{"formula": "LaMg₃As₃", "sg": "R3m", "xc": "HSE06", "theoretical band gap [eV]": 1.15}
{"formula": "CaBiF7", "sg": "P21", "xc": "r2SCAN", "theoretical least direct gap [eV]": 1.69}